DFT results

K2O6SbTa (Fm-3m), compare: mixture; GGA-PBEsol; GGA-PBEsol bandgap Eg 2.63 eV
cobalt chromium oxide (Co2CrO6) (C2/m), compare: mixture; GGA-PBEsol; GGA-PBEsol bandgap Eg 0.00 eV
Na2CaSiO4 (P213), compare: mixture; GGA-PBEsol; GGA-PBEsol bandgap Eg 3.46 eV
barium disilicide (BaSi2) (P6/mmm), compare: structure; GGA-PBEsol; GGA-PBEsol bandgap Eg 0.00 eV [lab value: BaSi2 (phase not stated): band gap 1.3 eV (indirect, approximate)]
barium silver hydride (BaAgH) (Cmcm), compare: mixture; GGA-PBEsol; GGA-PBEsol bandgap Eg 0.00 eV
B4C4Lu6O22 (P21/c), compare: mixture; GGA-PBEsol; GGA-PBEsol bandgap Eg 3.47 eV
lithium dihydrogen arsenate (LiH2AsO4) (Fdd2), compare: mixture; GGA-PBEsol; GGA-PBEsol bandgap Eg 3.87 eV
potassium bromate (KBrO3) (R3m), compare: mixture; GGA-PBEsol; GGA-PBEsol bandgap Eg 3.63 eV
calcium lanthanum rhodium phosphide (CaLaRh2P2) (Imm2), compare: mixture; GGA-PBEsol; GGA-PBEsol bandgap Eg 0.00 eV
Tm2Zn17 (R-3m), compare: elements; GGA-PBEsol (remark: 4f levels left out); GGA-PBEsol bandgap Eg 0.00 eV
LuHg8Ga (R-3m), compare: mixture; GGA-PBEsol; GGA-PBEsol bandgap Eg 0.00 eV